Calculated properties

A V$_{Nb}^{×}$ center (site 2 of 2) in HfNb$_3$O$_8$ (R-3m) (periodic cell with 36 atoms) was studied in RPBE (remark: doubtful: the average over energy may be far from the value at the Fermi level itself, and can even change the other way), where its DOS within ~0.4 eV of E$_F$ equals 0.422 states/eV per atom.

Ta$_4$W$_2$CN$_5$ (Pm) was studied in revTPSS, where its DOS within ~0.4 eV of E$_F$ equals 0.329 states/eV per atom.

Within PBE+D3(BJ), Li$_3$In (Fm-3m) is found to have a DOS within ~0.4 eV of E$_F$ of 0.400 states/eV per atom.

ordered Ta$_{0.75}$Nb$_{0.25}$ (Fm-3m) was studied in DFT-PBE, where its DOS within ~0.4 eV of E$_F$ equals 1.349 states/eV per atom, its largest normal-mode wavenumber at the simulation cell's Brillouin-zone center equals 183.1 1/cm and its mixing energy relative to Nb and Ta in the Im-3m structure equals 0.503 meV atom⁻¹.